Crystal; Symmetry; Case; Theory; Result
1T-SnSe2; P-3m1; +1.5% uniaxial strain along [11-20]; PBE+D3; "strain-induced change in total energy 1.584 meV/atom; uniaxial stress (+ tensile, − compressive) 1.242 GPa"
TiTaSi4; F222; -3% biaxial strain in the (001) plane; SevenNet-l3i5 (machine-learned potential); "strain-induced change in total energy 23.49 meV/atom; mean biaxial stress (tension positive) -8.977 GPa"
tetragonal WO₃; P4/nmm; -1.6% biaxial strain in the (001) plane; r2SCAN; "strain-induced change in total energy 10.49 meV/atom; mean biaxial stress (tension positive) -7.181 GPa"
KNaTiO₃; C2/c; +3% uniaxial strain along [010]; PET-OMAD-S (machine-learned potential); "strain-induced change in total energy 3.019 meV/atom; uniaxial stress (+ tensile, − compressive) 2.235 GPa"